Task: estimate the EV93 result for Zn₃SnHg₂S₆ (space group P1) (uniaxial [100] strain of -1.2%).
Answer: calculated band gap 0.94 eV

Task: estimate the GW (G0W0@r²SCAN) result for Sr2FeAsO6 (space group I4/m) (spins alternating (101) planes) (remark: doubtful: differences from other cells or methods may come from unequal k-meshes, smearings or other settings).
Answer: calculated band gap 3.41 eV

Q: What does hybrid DFT (HSE06) give for MnP-type MoAs (space group Pnma) (+4.5% shear strain between [001] and [010])?
A: The calculated band gap is 0.00 eV.

Q: What does hybrid DFT (HSE06) give for Cd₂Mg₆S₅Te₃ (space group P3m1) (+1% isotropic strain within the (0001) plane)?
A: The calculated band gap is 1.45 eV.

Task: estimate the hybrid DFT (HSE06) result for CaSn₂Te₃ (space group P-3m1) (+1% isotropic strain within the (0001) plane).
Answer: calculated band gap 0.95 eV

Q: What does HISS give for β-SnSe (space group Cmcm) (at 1 GPa)?
A: The calculated band gap is 0.51 eV.
In experiments on SnSe (orthorhombic distorted rocksalt) at ambient pressure, the band gap is 0.9 eV.

Task: estimate the HSE06+D3(BJ) result for TiVPb₂S₈ (space group P-3m1) (remark: doubtful).
Answer: calculated band gap 0.28 eV

Task: estimate the HSE03 result for Li2CdSiSe3Te (space group Cm).
Answer: calculated band gap 2.13 eV

Q: What does PBEsol+DMFT give for Cr8Al (space group I4/mmm)?
A: The calculated band gap is 0.00 eV.

Task: estimate the PBEsol+DMFT result for TiOsPb (space group Cmcm).
Answer: calculated band gap 0.00 eV

Task: estimate the HSE12s result for MgIr₂Ga₂ (space group P4/mbm) (at 3 GPa).
Answer: calculated band gap 0.00 eV

Task: estimate the r²SCAN+rVV10 result for CaNi₂Sb₂O₄Se₂ (space group I4/mmm) (uniaxial [110] strain of +2.4%).
Answer: calculated band gap 0.00 eV